DFT results

Crystal	Case	Theory	Remark	Electron affinity [eV]
WMoS4	sheet	LDA	-	4.25
MoSTe	2D sheet, uniaxial strain of +2% parallel to the shortest primitive vector	HSE06@PBE	doubtful	4.57
Mo2S3Se	2D sheet, biaxially strained in plane by +1%	MS2	doubtful	4.14
GeSe	2D sheet	PBEsol	-	3.44
MnCdCl4	2D sheet, uniaxial strain εyy = +2%, y in-plane and ⊥ shortest lattice vector	HSE06	-	3.21
In3Al2GaSe4Te2	sheet, +3% uniaxial strain along a shortest lattice vector	PBEsol	-	4.21
SnSSe	2D sheet, uniaxial strain of +1.2% parallel to the shortest primitive vector	r2SCAN	doubtful	5.45
WS2	sheet, +1% biaxial strain in its plane	PBEsol	-	3.99
SnSe	2D sheet, at the lattice parameters of GeSe	PBEsol	-	3.21
ZrO2	2D sheet	LDA	-	3.62
GaInSe2	2D sheet	LDA	doubtful	4.52
SnS	sheet	PBEsol	-	3.21
GeBiSbTe4	2D sheet, uniaxial strain εyy = +4%, y in-plane and ⊥ shortest lattice vector	HSE06@PBE	-	4.35
Zr2S2SeTe	2D sheet	PBE	-	5.40
BiSbTe3	2D sheet	PBEsol	-	4.40
Bi2S3	2D sheet, biaxially strained in plane by +2%	LDA	-	5.80
BiTeI	sheet, -0.75% biaxial strain in its plane	LDA	doubtful	3.96
SnMg2Se6O	2D sheet	PBE	doubtful	4.50
In2SeS	2D sheet, uniaxial strain εyy = +1%, y in-plane and ⊥ shortest lattice vector	PBEsol	-	4.46
HfZrSn2S8	sheet	PBEsol	-	6.27
TiPt2S2Se4	sheet, +1% uniaxial strain along a shortest lattice vector	LDA	doubtful	5.23
Sb2Se2Te	2D sheet	revPBE+SOC	doubtful	4.68
PtPI	2D sheet	PBEsol	doubtful	3.81
CdPt3Se4	2D sheet	HSEsol	doubtful	5.14
BiOBr	2D sheet	PBEsol	-	4.81
WSSe	2D sheet, uniaxial strain εyy = +2%, y in-plane and ⊥ shortest lattice vector	PBEsol	-	3.79
MoSSe	2D sheet	PBE	doubtful	4.44
ZrNCl	sheet	WC	-	4.56
Sn4SSeTe2	2D sheet	rev-vdW-DF2	doubtful	3.90
Hf2S3Se	2D sheet	PBE	-	5.18
HfO2	sheet, +2.4% biaxial strain in its plane	PBEsol	-	3.01
Cd2SbI	2D sheet	PBE	doubtful	3.93